Calculated properties

When electrons as charge carriers in Na2S·5H2O (Cmcm) is calculated with HSE06 + spin-orbit coupling, the S at carrier concentration 1e+18 cm⁻³ and T = 300 K is -384 μV/K, the S at carrier concentration 1e+19 cm⁻³ and T = 300 K is -195 μV/K and the S at carrier concentration 1e+20 cm⁻³ and T = 300 K is -59 μV/K.
We ran HSE06 + spin-orbit coupling on electrons as charge carriers in zirconium trisulfide (ZrS3) (Cmcm) and found that its S at carrier concentration 1e+18 cm⁻³ and T = 900 K is -636 μV/K, its S at carrier concentration 1e+19 cm⁻³ and T = 900 K is -438 μV/K, its S at carrier concentration 1e+20 cm⁻³ and T = 900 K is -243 μV/K and its S at carrier concentration 1e+21 cm⁻³ and T = 900 K is -90 μV/K.
We ran r²SCAN on Cu2AlBSe4 (I-4) and found that its largest linear electro-optic coefficient is 1.01 pm/V, its maximum electro-optic figure of merit n³r is 22.0 pm/V and its maximum electro-optic figure of merit n³r/ε (ε along the field) is 2.32 pm/V.
When CaPd2As2 (I4/mmm) is calculated with r²SCAN, the phonon free energy at 50 K is 23 meV/atom, the phonon free energy at 100 K is 17 meV/atom, the phonon free energy at 200 K is -8 meV/atom, the phonon free energy at 298 K is -45 meV/atom, the phonon free energy at 600 K is -202 meV/atom and the phonon free energy at 1000 K is -469 meV/atom.
When holes in Cs3AlGe2O7 (C2/c) is calculated with r²SCAN + spin-orbit coupling (remark: The holes are so heavy that they may hop rather than move in bands, which the calculation assumes), the largest ratio of power factor to scattering time at 300 K is 3.7 ×10¹⁰ W/(m K² s), the largest ratio of power factor to scattering time at 600 K is 3.5 ×10¹⁰ W/(m K² s) and the largest ratio of power factor to scattering time at 900 K is 3.4 ×10¹⁰ W/(m K² s).
We ran r²SCAN on RbCd(CO3)F (P-6c2) and found that its highest polar longitudinal optical phonon frequency is 1522 cm^-1.
We ran r²SCAN + spin-orbit coupling on Ag2ZnO4 (I41/a) (remark: The undoped crystal's own electrons and holes change the coefficient by 10 μV/K or more up to 10¹⁹ per cm³ at 900 K, and the second set's often at heavier doping and lower temperature too. Those values, of which some even have their sign reversed, hang on the gap, and on giving electrons and holes the same relaxation time. r2SCAN usually makes a gap too narrow. HSE06 gives these bands a gap of 2.18 eV) and found that its Seebeck coefficient at zero doping and 600 K with 1/τ(E) ∝ DOS(E) is -229 μV/K and its Seebeck coefficient at zero doping and 900 K with 1/τ(E) ∝ DOS(E) is -189 μV/K.
When holes in PbFCl-type lanthanum fluorosulfide is calculated with r²SCAN + spin-orbit coupling, the S at carrier concentration 1e+18 cm⁻³ and T = 300 K is 574 μV/K, the S at carrier concentration 1e+19 cm⁻³ and T = 300 K is 378 μV/K, the S at carrier concentration 1e+20 cm⁻³ and T = 300 K is 197 μV/K and the S at carrier concentration 1e+21 cm⁻³ and T = 300 K is 80 μV/K.
When YNiGa5 (P4/mmm) is calculated with r²SCAN, the a-axis plasma energy is 6.5 eV and the plasma frequency ω_p along c is 4.5 eV.
When electrons as charge carriers in phosphorus (P) (P-3m1) is calculated with r²SCAN + spin-orbit coupling (remark: The undoped crystal's own electrons and holes change the coefficient by 10 μV/K or more up to 10¹⁹ per cm³ at 600 K and up to 10²⁰ at 900 K, and the second set's often at heavier doping and lower temperature too. Those values hang on the gap, and on giving electrons and holes the same relaxation time. r2SCAN usually makes a gap too narrow. HSE06 gives these bands a gap of 0.81 eV), the max. power factor/τ (Seebeck magnitude ≥ 100 μV/K, T = 300 K) is 22 ×10¹⁰ W/(m K² s).
When ScAlN2 (Pmc21) is calculated with r²SCAN, the largest thickness-shear coupling k² is 50.3 %, the maximum effective transverse piezoelectric coefficient e_31,f is 4.33 C/m2 and the energy-harvesting figure of merit FOM_max is 88.6 GPa.
We ran r²SCAN on anhydrite (calcium sulfate) and found that its ε_inf is 2.59, its ε_ion is 4.05, its refraction index is 1.61, its Δn is 0.057, its electronic zero-frequency reflectivity R(0) is 0.055 and its electronic dipole polarizability is 6.30 Å³ per formula unit. As measured, CaSO4 (Cmcm) has an electronic permittivity of 2.5 (anhydrite, polycrystal, optical frequencies), a refractive index of 1.57 (anhydrous) and a size of the birefringence of 0.043 (anhydrite, single crystal, at 589 nm).